DFT results

We ran r2SCAN+rVV10 on Pb₂SICl (space group P3m1) and found that its mean electron effective mass is 0.40 electron masses.

We ran r2SCAN+rVV10 on Li₄MnSn₂Se₇ (space group Cc) and found that its elastic constant (C11) is 55.0 GPa, its elastic constant (C12) is 23.5 GPa, its elastic constant (C13) is 28.7 GPa, its elastic constant (C22) is 46.6 GPa, its elastic constant (C23) is 23.0 GPa and its elastic constant (C33) is 49.1 GPa.

When Sr₄Au₃Bi (space group I4/mmm) is calculated with DFT (r2SCAN), the width of hyperbolic range is 0.00 eV and the mean interband ε2 from 800 to 2500 nm is 11.

We ran DFT (r2SCAN) on Pd2Pt6Al (space group P42/mnm) and found that its mean Bader basin volume (Pd) is 14.4 Å³, its mean Bader basin volume (Pt) is 16.7 Å³ and its mean Bader basin volume (Al) is 5.1 Å³.